DFT results

crystal & space group & case & method & result \\
\hline
HfTeH2 & R3m & (11-20) surface, 8.9 Å film & sX-LDA & calculated smallest direct gap 1.136 eV \\
Ba2CaUO6 & P21/c & (010) surface, 6.1 Å film & HSEsol & calculated smallest direct gap 3.461 eV \\
Cs3K2AuAs2 & R-3m & (11-20) face, film thickness 14.9 Å & HSE & calculated smallest direct gap 0.735 eV \\
Ag2CdGeSeTe3 & Cm & (0 1 0) face, film thickness 4.4 Å & HSE & calculated smallest direct gap 2.079 eV \\
Ba2Cu2HfS5 & C2/m & (0 1 0) face, film thickness 7.8 Å & r²SCAN & calculated smallest direct gap 1.651 eV \\
ordered InTe0.5Se0.5 & Cm & two-dimensional structure, 4 ML & HSE06+D3 & calculated smallest direct gap 1.778 eV; hole mass (harmonic mean over directions) 1.597 m_e \\
Cs2RuO2Cl4 & I4/mmm & (1 0 1) face, film thickness 11.6 Å & HSE & calculated smallest direct gap 3.244 eV \\
TlInF3 & C2/m & (010) surface, 4.4 Å film & HSE & calculated smallest direct gap 4.354 eV \\
In3P2As & Pmn2_1 & - & r²SCAN & calculated smallest direct gap 0.608 eV \\
ScSbSeTe2 & C2/m & sheet, 1 layer & HISS+SOC & calculated smallest direct gap 1.860 eV \\
AgAsO3 & R-3 & (11-20) face, film thickness 9.8 Å & DFT-LDA & calculated smallest direct gap 0.805 eV \\
KLiO & Cmce & (110) surface, 12.8 Å film & HSE & calculated smallest direct gap 2.575 eV \\
SrO4Cl2 & Ccce & two-dimensional structure, 2 ML & HSE06+D3 & calculated smallest direct gap 4.625 eV \\
Rb2MgCl2I2 & I4/mmm & (1 0 0) face, film thickness 5.1 Å & HSE & calculated smallest direct gap 4.581 eV \\
MgBe2P2 & P-3m1 & - & LAK & calculated smallest direct gap 3.442 eV \\
Rb2NbO3F & - & thin film exposing the (100) face, around 10 angstroms thick, outermost rubidium swapped out for potassium & HSE & calculated smallest direct gap 2.747 eV \\